formula	symmetry	system	functional	remark	result
Sr3Ba3As2PBr3	Cm	(010)-plane biaxial strain: +3.6%, cell clamped out of plane	r²SCAN	-	static dielectric constant 15.2
GaLiSSe	I2_12_12_1	-1% (010) biaxial strain	GGA-PBEsol	-	calculated band gap 2.56 eV
yttrium scandium copper silicide Y3ScCu4Si4	C2/m	-	r²SCAN	-	density of states within about 0.4 eV of the Fermi level 0.396 states/eV per atom; highest zone-centre vibration of the computed cell 354.2 cm⁻¹
Mg2AgZn2Hg intermetallic	C2/m	+1.5% (001) biaxial strain	HSE	doubtful	energy relative to the unstrained cell 3.673 meV/atom
GaAl5P6	Pmm2	-	HSE	-	calculated smallest direct gap 2.297 eV
SrPb2Bi	P4/mmm	+1.6% biaxial strain in the (110) plane	PET-OMat-S (machine-learned potential)	without LO-TO splitting	highest zone-center phonon 115 cm-1
Li4SrSb2	R-3m	-	PET-OMAD-S (machine-learned potential)	-	shear modulus (Hill average) 23.13 GPa; Young's modulus (Hill average) 55.24 GPa; elastic constant C11 75.24 GPa; elastic constant C12 12.87 GPa; elastic constant C13 9.17 GPa; elastic constant C33 60.09 GPa
orthorhombic CrB	-	-	HSE	-	lowest optical phonon at the zone centre (negative if imaginary) 278.8 cm⁻¹
LiAsCO	Cmcm	-	rVV10	-	bulk modulus 24 GPa
HgSr2O2Cl2	C2/m	+1% (001) biaxial strain	B3PW91	-	calculated smallest direct gap 5.605 eV
sodium indium sulfide NaInS2	I-42d	-	r²SCAN	-	lowest optical phonon at the zone centre (negative if imaginary) 86.20 cm⁻¹
sodium thallium sulfide NaTlS	P3m1	-	r²SCAN	-	volume 27.2 Å³/atom